Calculations on a nanosheet of Al3BN4 with r2SCAN (remark: doubtful: the cell and its end members may not have kept one structure) yield an enthalpy of mixing from the two-dimensional end members BN and AlN of the same structure type of 202.8 meV per atom.
With WC, we obtain for a sheet of AlBN2 (remark: doubtful: the cell and its end members may not have kept one structure) an enthalpy of mixing from the two-dimensional end members BN and AlN of the same structure type of 286.8 meV per atom.
Calculations on a nanosheet of AlB3N4 with PBE+D3 (remark: doubtful: the cell and its end members may not have kept one structure) yield an enthalpy of mixing from the two-dimensional end members BN and AlN of the same structure type of 256.2 meV per atom.